Simulation summary

- Y-Zn-Ga compound YZn2Ga2 (space group P4/nmm): r²SCAN (remark: doubtful: it includes the strain energy of another functional's geometry) formation energy from the elements -0.51 eV per atom
- CaPd3Si2 (calcium palladium silicide) (space group P6/mmm): RPA@r2SCAN formation energy from the elements -0.70 eV per atom
- Ni-Ag-Sn compound Ni2Ag2Sn3 (space group Amm2): PET-OMat-S (machine-learned potential) formation energy from the elements 0.08 eV per atom
- Y2Pt3PdSn2 (space group P3m1): r²SCAN formation energy from the elements -1.06 eV per atom
- TiZrVTe6 (titanium zirconium vanadium telluride) (space group Cm): PET-OMat-S (machine-learned potential) (remark: doubtful: it includes the strain energy of another functional's geometry) formation energy from the elements -0.62 eV per atom
- CaTiCl6 (calcium titanium chloride) (space group R-3): PET-OMat-S (machine-learned potential) formation energy from the elements -2.02 eV per atom
- KNa2AgO2 (potassium sodium silver oxide) (space group I4/mmm): MS0 formation energy from the elements -1.09 eV per atom
- TiV2CN2 (space group I4/mmm): r²SCAN (remark: doubtful: it includes the strain energy of another functional's geometry) formation energy from the elements -1.11 eV per atom
- Y5Si2O12 (space group C2/m): SevenNet-0 (machine-learned potential) formation energy from the elements -3.22 eV per atom
- La-Pd-Ag compound La8Pd2Ag (space group C2/m): r²SCAN formation energy from the elements -0.37 eV per atom
- Sr2VSe4 (space group I4/mmm): r²SCAN formation energy from the elements -1.54 eV per atom
- AuAlO2 (gold aluminum oxide) (space group Pna2_1): PBEsol+D3(BJ) (remark: doubtful: it includes the strain energy of another functional's geometry) formation energy from the elements -1.60 eV per atom